First-principles data

Crystal	Symmetry	System	Functional	Result
GaAlP2	I-42d	+1.5% biaxial strain in the (001) plane	PBEsol	volume 20.6 Å³/atom
cubic YIr4In	F-43m	-	LDA	density of states within about 0.2 eV of the Fermi level 1.018 states/eV per atom
rhombohedral TaWMoAs3	R3	-	PBEsol+DMFT	largest lasting moment of a d shell in the paramagnet 0.143 μB; largest instantaneous moment of a d shell 1.764 μB; mass enhancement of the quasiparticles 1.055
orthorhombic Ga3AlP4	Pmm2	-	PET-OMat-S (machine-learned potential)	formation energy -0.47 eV/atom